* HfS in I41md, (110) surface, 3.6 Å film: DFT (LDA) calculated band gap 0.0 eV
* MgNiO2 (magnesium nickel oxide) in Pmmm, Cl dopant on an O site (next to 4 Mg and 2 Ni), site fraction 1/24: r2SCAN+rVV10 (remark: doubtful) net μ_spin per cell 0.000 Bohr magnetons, maximum site-projected spin moment 1.568 Bohr magnetons
* Ca-Mg-Au compound CaMg2Au3 in P4/mmm: DFT-r2SCAN N(E) within ~0.4 eV of EF 0.356 states/eV per atom, Voigt–Reuss–Hill shear modulus 34.61 GPa, Young's modulus (Voigt–Reuss–Hill average) 90.24 GPa, elastic stiffness c11 103.7 GPa, elastic stiffness c12 54.97 GPa, elastic stiffness c13 61.56 GPa
* Sc-Hf-Rh compound ScHf4Rh5 in P4/mmm: HSE12s N(E) within ~0.2 eV of EF 0.673 states/eV per atom
* CoPtCuAl5 in P4mm: MACE-MPA-0 (machine-learned potential) elastic stiffness c44 26.76 GPa, ν (Hill average) 0.367, polycrystalline longitudinal elastic wave velocity vl 5.159 km s⁻¹, vt (polycrystal) 2.364 km s⁻¹, ΘD (elastic) 329.1 K
* Hf5Ge3 (hafnium germanide) in P6_3/mcm: MS1 N(E) within ~0.4 eV of EF 0.470 states/eV per atom
* SnGe5 (tin germanide) in Pmm2, Sb dopant on a Ge site (site 4 of 7), site fraction 1/20: SevenNet-l3i5 (machine-learned potential) substitutional energy 0.3 eV
* Pb5SSe4 in P-1: DFT-PBEsol cell volume per atom 28 Å3/atom